α-Al2O3 (R-3c), Cd on Al's site, charge 0, spin 1/2, about C1 symmetry, nucleus: Cd with 6 O at 2.03 to 2.23 Å, part of the defect, 2.18 Å from the atom with the most spin | PBEsol on HSE06 geometries (remark: the isotropic part lacks core polarization) | ¹¹¹Cd isotropic hyperfine coupling constant 193 MHz | b(¹¹¹Cd) [A∥ = a + 2b] -54.9 MHz
a-InGaO (In:Ga = 2:1), O atom (bonded to 3 In and 1 Ga; 3.89 Å from the defect) at an O vacancy (charge 0; the missing O was bonded to 2 In and 1 Ga; nearest metals In at 1.7 Å, Ga at 1.9 Å, In at 2.4 Å, In at 3.4 Å and In at 3.4 Å) | LAK on r2SCAN geometries (remark: such values missed their lab check; a learned potential made the glass; it may ionize in a larger cell) | ¹⁷O quadrupole coupling C_Q (eQV_zz/h) -3.35 MHz
indium interstitial close to the amorphous Al2O3/amorphous InGaZn4O7 interface, 1.6 Å into the amorphous InGaZn4O7 from interface 2, bonded to 5 O at charge +3, bonded to 4 O + 1 Zn at charge +1 | HSE (remark: one site in one model; the defect moves or rebonds away from this site) | total spin magnetization in charge state +2 1 Bohr magnetons | shortest bond length of the In atom, to O, charge state +2 2.084 angstrom | IAO charge of the In atom, charge state +2 0.88 e | max. Hirshfeld spin per atom (In, q = +2) 0.27 Bohr magnetons
the gas-phase protolysis TiBr4 + PH3 → Ti(PH2)Br3 + HBr | transition-state theory with Eckart tunneling on ωB97M-V//ωB97X-D3(BJ) (remark: this method missed its lab check on rates) | log₁₀[k∞(100 °C)/(cm³ molec⁻¹ s⁻¹)] -34.3 | log₁₀[k∞(200 °C)/(cm³ molec⁻¹ s⁻¹)] -29.7 | log₁₀[k∞(300 °C)/(cm³ molec⁻¹ s⁻¹)] -26.7 | log₁₀[k∞(400 °C)/(cm³ molec⁻¹ s⁻¹)] -24.5
a-TiSi2O6, one CO2 molecule, at one cell's lowest site, centred 2.98 Å from the nearest atom of the undisturbed glass, closest contact O to Ti 2.88 Å | r2SCAN+rVV10 (remark: not checked against measurements; a learned potential made the glass; for the intact gas, which may also react with the glass) | binding energy of the dissolved species in the host (free gas as zero, negative if bound) -0.55 eV | solution-energy zero-point correction ΔE_ZPE 0.02 eV
osmium monosilicide (OsSi) (Pm-3m), free-standing 0.42 nm thick (110) film, 2 atomic layers, 300 K, current along [1-10] | PBEsol + non-self-consistent spin-orbit coupling on rescaled r2SCAN geometries (remark: not checked against measurements) | conductance per unit width in the ballistic limit 4.62 G₀/nm | specific ballistic conductance Gb/A 0.862 ×10¹⁵ S/m² | ballistic conductance per unit area relative to bulk 2.52 | conductivity normalised by its bulk value at the same constant τ 1.28
atomic Cl on CH2CHCH2-precovered (3.4 nm⁻²) Co/Si-terminated CoSi(100), 1.17 nm² cell | rev-vdW-DF2 (remark: this method missed its lab check on clean surfaces) | Ead (negative = bound) -3.41 eV | ΔΔE_ads vs. clean surface (positive = weaker binding) 0.04 eV
clean (110) surface of InP, surface In atom (bonded to 3 P, and to F of the adsorbate; 0.3 Å below the adsorbate-free surface's top heavy atom) beside the adsorbed product of the step WF6 → WF5* + F*, coverage 0.68 per nm² | PBEsol ΔSCF on r2SCAN+rVV10 geometries (remark: its lab check passed, but had no case like this; the product may have lower forms) | indium 3d5/2 core-electron binding energy shift (ΔCEBE) from the same level in the substrate -0.08 eV
oxygen-vacancy–hydrogen complex near the interface of an amorphous HfO2 film on amorphous InGaZnO4, 0.8 Å into the amorphous InGaZnO4 from interface 1 | TASK (remark: one site in one model; the glass itself may hold the carrier; the passivant doesn't stay bonded at the defect; includes a wider rearrangement of the stack; the same calculation in HSE06 missed its lab check) | ε(+3/+1) − E_VBM, a-InGaZnO4 2.44 eV
uncovered (111) face of rhodium, band of the antisymmetric N-H stretch of NH2 bonded to two Rh (2 modes per cell) at the reacting site after the step N2H4 → NH2* + NH2* (N2H4 dissociates at its N-N bond), 1.0 nm² cell | rev-vdW-DF2 (remark: not checked against measurements; the product may have lower forms) | per-cell infrared absorption intensity for light polarized normal to the surface 0.0 km/mol
B_Ta substitutional defect in amorphous Ta75Si25, mean over sites | RPBE on r2SCAN geometries (remark: not checked against measurements; a learned potential made the glass; some hops differ from the host atom's; sites were chosen for an easy hop of the host's atom) | Eb(solute–V_Ta), neighbouring pair, positive for attraction -0.02 eV | activation energy of the vacancy hop relative to that of Ta itself (difference in barriers minus vacancy binding) 0.56 eV
Ta-site V in amorphous Ta40W35Si25, mean over sites | PBEsol on r2SCAN geometries (remark: not checked against measurements; a learned potential made the glass; only 2 sites gave a value; sites were chosen for an easy hop of the host's atom) | Eb(solute–V_Ta), neighbouring pair, positive for attraction -0.21 eV | migration energy for exchange with a neighbouring Ta vacancy 0.82 eV | activation energy of the vacancy hop relative to that of Ta itself (difference in barriers minus vacancy binding) 0.16 eV
nickel (Ni) (Fm-3m), free-standing 0.49 nm thick (110) film, 4 atomic layers | RPBE on rescaled PBEsol geometries (remark: not checked against measurements) | excess energy with respect to bulk at 0 K 0.566 eV/atom | (E − E_bulk)/A at 0 K (A the nominal surface area) 2.03 J/m^2
YF3(010), reaction YBr2* + F* → Y vacancy + YFBr2(g) at a top Y atom (originally bonded to 8 F), 1.66 nm² cell | HSE06-D3(BJ)//r2SCAN+rVV10 (remark: not checked against measurements) | energy required for desorption of the etch product 5.95 eV
a-GaZnO (Ga:Zn = 2:1), Zn atom (bonded to 4 O; 3.99 Å from the defect) at interstitial H (charge +1; as a hydroxyl; nearest metals Ga at 2.3 Å, Zn at 2.4 Å, Ga at 2.5 Å, Ga at 2.5 Å and Zn at 2.6 Å) | r²SCAN (remark: not checked against measurements; a learned potential made the glass; without the cell's charged background, about 0.2 eV higher per unit of positive charge; with the core hole its sign may differ) | initial-state contribution to the Zn 1s binding energy shift from the average over Zn atoms in the defect-free film 0.50 eV | initial-state zinc 1s core-electron binding energy minus that of the same atom without the defect 0.07 eV
Mo3Al (Pm-3n), Cu migration by the vacancy mechanism, on Mo's site, paired with a vacancy of Mo | RPBE on r2SCAN geometries (remark: not checked against measurements) | binding energy of the solute–vacancy pair (positive values mean binding) 0.73 eV
Si-centred dangling bond with mixed Si₂Ge back-bonding near SiO2 on Si-strained Si0.5Ge0.5(001), 0.8 Å into the Si0.5Ge0.5 from interface 2, total charge 0, reaction: Si• + HCl → Si-Cl + H | HISS (remark: one path at one site in one model; the released atom ends up bonded, not free; not checked against measurements) | relative energy of the initial state (zero: separated neutral dangling bond and HCl gas molecule) 1.32 eV | energy of the final state with respect to the neutral dangling bond plus free HCl 0.36 eV
interstitial O in amorphous In-Ga oxide (In:Ga = 1:1), at a site where it rests at charge 0 as a peroxide ion, with O bonded to Ga at 1.89 Å, In at 2.21 Å, and O bonded to In at 2.15 Å, Ga at 2.27 Å, In at 2.37 Å | HISS (remark: a learned potential made the glass; not checked against measurements, and a related check on crystals missed; a single hole may be bound too weakly; one site in one model) | effective Hubbard correlation energy U of the defect -0.18 eV
gaseous GaMe(NCO), name: (isocyanato)(methyl)gallium | G0W0@ωB97X-D3(BJ)//ωB97X-D3(BJ) (remark: not checked against measurements) | negative of the energy of occupied level 1 relative to vacuum, counted from the highest, degenerate levels grouped 8.1 eV | negative of the energy of occupied level 2 relative to vacuum, counted from the highest, degenerate levels grouped 10.9 eV | negative of the energy of occupied level 3 relative to vacuum, counted from the highest, degenerate levels grouped 11.3 eV | negative of the energy of occupied level 4 relative to vacuum, counted from the highest, degenerate levels grouped 11.7 eV | negative of the energy of occupied level 5 relative to vacuum, counted from the highest, degenerate levels grouped 12.5 eV | negative of the energy of occupied level 6 relative to vacuum, counted from the highest, degenerate levels grouped 14.7 eV
hydroxyl-terminated bixbyite Y2O3(111) with 3.1 bridging OH groups per square nanometer, Si atom (in SiH3; bonded to 3 H, and to O of the surface) of the adsorbed product of the step O-H* + SiH3(NiPr2) → O-SiH3* + HNiPr2, coverage 0.52 per nm² | PBEsol ΔSCF on r2SCAN+rVV10 geometries (remark: not checked against measurements; the product may have lower forms) | Si 2p3/2 XPS chemical shift vs. the Si atom bonded to 3 H and N in the free SiH3(NiPr2) molecule -0.90 eV
amorphous Ga-Zn oxide (Ga:Zn = 1:5), O atom (bonded to 4 Zn; 3.26 Å from the defect) at interstitial H (charge -1; as H on metal; nearest metals Zn at 1.6 Å, Zn at 1.7 Å, Zn at 2.5 Å, Zn at 3.0 Å and Ga at 3.0 Å) | r²SCAN (remark: such values missed their lab check; a learned potential made the glass; usually not the lowest form at this charge; includes a lasting rearrangement of the glass; the sign means little, as η is near 1) | ¹⁷O quadrupole coupling C_Q (eQV_zz/h) -1.99 MHz | η (EFG) 0.96
a-InGaO (In:Ga = 3:1), Ga atom (bonded to 4 O and 1 H; to 4 O without the defect; 2.09 Å from the defect) at interstitial H (charge -1; as H on metal; nearest metals In at 1.8 Å, Ga at 2.1 Å, In at 2.7 Å, In at 2.9 Å and In at 3.3 Å) | HSE06 on r2SCAN geometries (remark: such values missed their lab check; a learned potential made the glass; usually not the lowest form at this charge) | ⁷¹Ga QCC (C_Q) 16.7 MHz
wurtzite aluminum nitride (P63mc), complex of aluminum-site zirconium and an interstitial hydrogen atom, charge -1, spin 1/2, about Cs symmetry, nucleus: Al with 4 N at 1.81 to 1.90 Å, 3.23 Å from the atom with the most spin, mean of 2 alike | HSE (remark: the isotropic part lacks core polarization) | principal ²⁷Al hyperfine coupling of smallest magnitude 49.6 MHz | intermediate-magnitude principal value of the ²⁷Al hyperfine tensor 49.9 MHz | ²⁷Al principal hyperfine constant Aii (largest in magnitude) 57.4 MHz
Mn_Ni substitution at the CSL Σ7 (321)[-111] symmetric tilt boundary in NiAl (CsCl structure), substituting for Ni 1.2 Å from the boundary plane, one solute atom per 0.92 nm² | r²SCAN (remark: not checked against measurements) | ΔE_seg from a substitutional site in bulk NiAl (negative = attractive) -0.41 eV
C5H6(a) → C5H5(a) + H(a) on RuAl(110) (Al/Ru-terminated) | rev-vdW-DF2 (remark: not checked against measurements) | surface reaction energy ΔE, each adsorbate in its own cell -0.34 eV
otherwise H-covered Ge(001)-2×1, reaction I* + H* → HI(g) (recombinative desorption) at facing atoms of two dimer rows (Ge-I and Sn-H), 2.56 nm² cell | r2SCAN+rVV10 (remark: this method missed its lab check on barriers; a spin crossing wasn't calculated; its electronic state is in doubt; no saddle was found) | forward reaction barrier, Ea,fwd 2.38 eV | overall energy barrier including desorption (largest rise from any state to a later one) 2.38 eV
Ni(CH3N(CH2)CH2CH2N(CH3)CH3)Cl2* dissociation to NiCl2* and CH3N(CH2)CH2CH2N(CH3)CH3* on Al-terminated Ni2Al3(10-11) | harmonic transition-state theory on optB88-vdW//rev-vdW-DF2 (remark: the same calculation in rev-vdW-DF2 missed its lab check on barriers) | base-10 logarithm of the forward reaction rate constant in s⁻¹ at 200 °C 7.3 | base-10 logarithm of the forward reaction rate constant in s⁻¹ at 300 °C 8.3 | base-10 logarithm of the forward reaction rate constant in s⁻¹ at 400 °C 9.0 | 300 °C reverse rate constant per site at unit coverages, log10(k/s⁻¹) 4.5
CH3-functionalized amorphous SiO2 (4.1 Si-CH3 per nm²), recoil ejection of Si(CH3) from the surface, kick along the outward normal to the group Si(CH3) as a whole, which has 3 Si-O bonds to the surface and whose Si lies 2.25 Å below the highest atom, 1.45 nm² cell at 0 K, one trajectory after a recoil of 30.63 eV, the departing fragment being the kicked atoms with any ligands that hung on them, less any that have broken away | r2SCAN molecular dynamics (remark: a learned potential made the glass) | surface-normal kinetic energy of the escaping fragment at 42.14 fs 4.97 eV
monoclinic ZrO2 (P21/c), Ge on Zr's site next to Hf on Zr's site, charge 0 | r²SCAN | Bader atomic charge at a single O site (distance to defect centre: 1.2 Å) -1.30 e | Bader atomic charge at a single O site (distance to defect centre: 1.3 Å) -1.30 e | Bader atomic charge at a single O site (distance to defect centre: 2.4 Å) -1.30 e | Bader atomic charge at a single O site (distance to defect centre: 2.5 Å) -1.32 e | Bader atomic charge at a single O site (distance to defect centre: 2.6 Å) -1.36 e | Bader atomic charge at a single O site (distance to defect centre: 2.7 Å) -1.33 e
uncovered (0001) face of cobalt, C atom (in CF; bonded to F, and to 3 Co of the surface) of reacted CF2 (split into CF (on Co) and F (on Co)), coverage 1.19 per nm² | RPBE ΔSCF on r2SCAN+rVV10 geometries (remark: not checked against measurements; other products may be lower) | XPS chemical shift of C 1s vs. C bonded to 2 F in CF2(g) (adsorbate-free surface work function added) -8.16 eV
nickel disilicide (NiSi2) (Fm-3m), dissolved K, rich limits set by the pure elements or spontaneous vacancies, ignoring other compounds | PBEsol on r2SCAN geometries (remark: the same calculation in r2SCAN missed its lab check) | Ni-rich equilibrium activation enthalpy of diffusion via V_Si, with its most stable site as the zero of energy 0.48 eV | equilibrium activation energy for diffusion by the Si vacancy mechanism, relative to its most stable site (Si-rich limit) 1.15 eV
amorphous In-Zn oxide (In:Zn = 2:1), O atom (neighbours Zn at 1.98 Å (which has 4 O), In at 2.10 Å (6 O), Zn at 2.11 Å (5 O), In at 2.15 Å (7 O)), defect-free, quenched sample 4, 1 eV broadening, energy scale calibrated to ZnO's measured peak | LAK with a full core hole on r2SCAN geometries (remark: such values missed their lab check; a learned potential made the glass) | rising-edge energy at 0.25 Mb in the O K-edge absorption spectrum 531.76 eV | centroid energy of the O K-edge absorption spectrum between 528 and 548 eV 538.80 eV | O K-edge NEXAFS peak position (1st of 3) 533.7 eV | hν at the 2nd of 3 O K-edge absorption maxima 537.8 eV | O K-edge photoabsorption peak location (no. 3 of 3) 544.0 eV